rev-vdW-DF2 gives the reaction Cu(P(CH3)3)(acac)* → Cu(P(CH3)3)* + acac* on Al-terminated θ-CuAl2(001) precovered with 15.9 Al per nm² (1.83 nm² cell, acac: acetylacetonate) (remark: the saddle has no imaginary mode on a rigid slab) a Cu-O distance in the transition state (breaking bond) of 2.44 Å, a net Bader charge on the adsorbate in the transition state of -1.62 e and a zero-point correction to the forward barrier of 0.01 eV.
DFT-PBEsol gives the band of the antisymmetric Ge-H stretch of GeH2 bonded to two Ge (one mode per cell) at the reacting site after the step Ge2H6(g) → Ge2H5* + H* (at the two atoms of one dimer (bare Si and bare Ge)) on Si(001)-(2×1) surface terminated with hydrogen except at the reaction site (2.4 nm² cell) (remark: the product may have lower forms) a harmonic wavenumber of 2065 cm-1.
r²SCAN+rVV10 predicts that the ligand transfer F* + HCl → Cl* + HF, which hands Cl to a top Ga atom (originally bonded to 5 F) on GaF3(01-12) at its fivefold site (2.01 nm² cell) (remark: not checked against measurements; the ligand ends on another atom) has a reaction energy (from the most strongly bound state found to the separated products) of 1.47 eV.
r²SCAN with HSE06 band edges gives Pb on Mg's site in MgZnO2 (space group Pmc21) (an ordered alloy, in the growth that favours it most, with chemical potentials relative to the elements of 0 eV for Pb and -3.45 eV for Mg) (remark: the host itself is unstable; the chemical potentials are unsure; an unsure finite-size correction; not checked against measurements) a formation energy with Fermi level at valence band top (charge +2) of -2.27 eV.
DFT-r2SCAN gives an O self-interstitial adjacent to an O self-interstitial in indium gallium zinc oxide (InGaZnO4) (space group P2/m) (with its cations ordered, net spin 1 μB at charge -1 and 0 μB at charge -2) (remark: one charge is never the lowest (negative U); the pair isn't bound at some charges; from an extrapolated curve; such barriers missed their lab check, and real ones can be far lower) a classical capture barrier from the configuration-coordinate curves (hole capture at charge -2) of 0.15 eV.
rev-vdW-DF2 gives an ordered monolayer of the thiol C4H10S (R-SH → RS* + ½ H2, R = butyl) on pristine (100) face of TiC (3.57 molecules per nm², 1 per cell) (remark: not checked against measurements) a reaction energy per molecule (from the uncoated surface and the gas, negative if favourable) of -1.19 eV, a reaction energy per area (from the uncoated surface and the gas, negative if favourable) of -4.2 eV/nm² and a work function of the uncoated surface of 4.68 eV.
DFT-r2SCAN gives a Ga atom (bonded to 4 O; 3.38 Å from the defect) at interstitial H (charge -1; as a hydroxyl; nearest metals Ga at 2.4 Å, In at 2.7 Å, Ga at 3.0 Å, Ga at 3.3 Å and Ga at 3.4 Å) in a-InGaZnO (In:Ga:Zn = 1:4:1) (remark: not checked against measurements; a learned potential made the glass; metals trap two of the electrons, and in HSE06 such forms are almost never as stable as charge +1; includes a lasting rearrangement of the glass; without the cell's charged background, about 0.2 eV higher per unit of positive charge; with the core hole its sign may differ) an initial-state Ga 1s binding-energy shift (relative to its element's mean in the defect-free film) of 0.00 eV and an initial-state Ga 1s binding-energy shift (relative to the same atom without the defect) of 0.12 eV.
DD-RSH-CAM gives Mg in an interstitial position in galena (lead sulphide) (remark: a further charge may be stable; a lower state may be missing; this method missed its lab check) a highest stable charge of 2 e and a lowest stable charge of 0.00 e.
rev-vdW-DF2 predicts that an ordered monolayer of the amine C18H39N (R-NH2 → RNH2*, R = octadecyl) on (0001) face of bare rhenium (5.08 molecules per nm², 1 per cell) (remark: this kind of calculation missed its lab check) has a monolayer thickness (from the uncoated surface's top atom to the molecules', not counting H) of 21.9 Å.
PBEsol on HSE06 geometries predicts that a Cu atom occupying a Zn lattice site adjacent to a N atom occupying an O lattice site in zincite (zinc(II) oxide) (charge +3, spin 1/2, about Cs symmetry, nucleus: N with 1 O at 1.25 Å and 1 Cu at 1.88 Å, part of the defect and with the most spin) (remark: may be spin-contaminated) has an isotropic ¹⁴N hyperfine coupling a of 13.0 MHz, an axial ¹⁴N hyperfine coupling b (A∥ = a + 2b) of -19.8 MHz, a quadrupole coupling eQVzz/h of ¹⁴N of -3.30 MHz and a net spin on the atom (in its Voronoi cell) of 0.686 electrons.
HSE06 on r²SCAN geometries gives an O atom (bonded to 1 Ga and 2 Zn; 3.40 Å from the defect) at interstitial H (charge +1; as a hydroxyl; nearest metals Ga at 2.4 Å, Zn at 2.6 Å, Zn at 2.9 Å, Ga at 3.2 Å and Zn at 3.2 Å) in amorphous Ga-Zn-O with Ga:Zn = 1:1 (remark: such values missed their lab check; a learned potential made the glass; includes a lasting rearrangement of the glass) a quadrupole coupling C_Q of ¹⁷O of 4.65 MHz.
DFT-HSE06 gives a Ba atom occupying a Hf lattice site adjacent to a Ti atom occupying a Hf lattice site in monoclinic hafnium dioxide (charge -1, spin 1/2, about C1 symmetry, nucleus: Hf with 7 O at 1.98 to 2.31 Å, 2.23 Å from the atom with the most spin) (remark: this charge is never the stable one) a net spin on the atom (in its Voronoi cell) of -0.013 electrons, a net p spin on the atom (in its PAW sphere) of -0.001 electrons and a net d spin on the atom (in its PAW sphere) of -0.012 electrons.